Simulation summary

Formula  Space group  Case  Theory  Remark  ΔEf [eV]
TiZr3N4  I4/mmm, tetragonal  neutral H interstitial, relative to the pure elements, supercell of 32 atoms  HSE06  doubtful: it includes the strain energy of another functional's geometry  1.6